Calculated properties

QSGW run on LiBS2O8 (P-4) finished: least direct gap by QSGW = 12.34 eV
QSGW run on montroydite (HgO) finished: least direct gap by QSGW = 3.55 eV
QSGW run on BaSe (Cmcm, No. 63) finished: least direct gap by QSGW = 3.72 eV; vs expt.: BaSe (phase not stated): smallest direct gap 3.66 eV (2 K, at X)
QSGW run on MgGeP2 (I-42d, No. 122) finished: least direct gap by QSGW = 2.64 eV; vs expt.: MgGeP2 (sphalerite, F-43m): band gap 2.0 eV
QSGW run on ZrPtSn (F-43m, No. 216) finished: least direct gap by QSGW = 1.97 eV
QSGW run on Rb2SiBrF5 (P4/nmm, No. 129) finished: least direct gap by QSGW = 9.74 eV
QSGW run on Bi2O2Te (I4/mmm, No. 139) finished: least direct gap by QSGW = 1.82 eV
QSGW run on MgIn2Se4 (I-42m, No. 121) finished: least direct gap by QSGW = 2.93 eV